DFT results

r²SCAN+rVV10 predicts that Cu_6 cluster on the clean distorted cubic TaN(100) surface (best structure from the search, no reaction with the substrate) (remark: this method missed its lab check; the slab's magnetism may be an artefact; a soft, vacancy-free slab, unlike the real crystal) has an average adatom–adatom binding energy per atom of the cluster, isolated-adatom reference (positive = attractive) of 0.86 eV, an energy cost of splitting off one atom as an isolated adatom of 1.32 eV, an excess energy per atom relative to the bulk metal of 0.88 eV, an E_bind per atom, free-atom reference (positive = stable) of 3.25 eV, a splitting energy into 4-atom + 2-atom adsorbed clusters of 1.22 eV and a splitting energy into 3-atom + 3-atom adsorbed clusters of 1.38 eV.